Calculated properties

V5RuFe4 [P4/mmm], (101) surface, 8.5 Å film by DFT (r2SCAN) (remark: doubtful) -> DOS within ~0.2 eV of E<sub>F</sub> 0.769 states/eV per atom, near-E<sub>F</sub> spin polarization -10.01 %, maximum atom-resolved spin moment 2.949 Bohr magnetons
orthorhombic Nb<sub>5</sub>Mo [Cmmm], (010)-oriented surface, 13.7 Å thick film by SG4 -> DOS within ~0.2 eV of E<sub>F</sub> 1.161 states/eV per atom
monoclinic RhCo [C2/m], (001)-oriented surface, 4.3 Å thick film by DFT (r2SCAN) -> DOS within ~0.2 eV of E<sub>F</sub> 1.015 states/eV per atom, near-E<sub>F</sub> spin polarization -67.39 %, maximum atom-resolved spin moment 2.161 Bohr magnetons
orthorhombic TiTaW<sub>2</sub> [Imm2] by hybrid DFT (HSE06) -> DOS within ~0.2 eV of E<sub>F</sub> 0.669 states/eV per atom, average band velocity magnitude at E<sub>F</sub> 5.269 10⁵ m/s
Au<sub>6</sub>Ag<sub>5</sub>Sn, (010)-oriented slab, ~9 Å thick ({11-20} of the parent hexagonal lattice) by rMS-RPBEl -> DOS within ~0.2 eV of E<sub>F</sub> 0.316 states/eV per atom
tetragonal WSi [P4/nmm], (101)-oriented surface, 11.0 Å thick film by DFT (PBEsol) -> DOS within ~0.2 eV of E<sub>F</sub> 0.352 states/eV per atom
Sn2SbSe4 [Fdd2], (100) surface, 3.5 Å film by rMS-RPBEl -> DOS within ~0.2 eV of E<sub>F</sub> 0.371 states/eV per atom
Ir3ZnGa2 [P4/mmm], (110) surface, 8.5 Å film by DFT (PBEsol) -> DOS within ~0.2 eV of E<sub>F</sub> 0.541 states/eV per atom